At the r²SCAN on HSE06 geometries level, Te on Si's site next to a vacancy of Si in diamond cubic Si (Fd-3m) (charge +1, spin 1/2, about Cs symmetry, nucleus: Si with 4 Si at 2.36 Å, 3.81 Å from the atom with the most spin) (remark: the isotropic part lacks core polarization) shows a Si-29 contact hyperfine constant of -26.9 MHz and an anisotropic part b of the silicon-29 hyperfine interaction (where A∥ = a + 2b) of -4.78 MHz.
At the r²SCAN on HSE06 geometries level, the B_Si-B_Si associate in beta-silicon nitride (charge -1, spin 1/2, about Cs symmetry, nucleus: Si with 4 N at 1.73 to 1.81 Å, 1.81 Å from the atom with the most spin) (remark: the isotropic part lacks core polarization) shows a Si-29 contact hyperfine constant of 34.2 MHz and an anisotropic part b of the silicon-29 hyperfine interaction (where A∥ = a + 2b) of -0.64 MHz.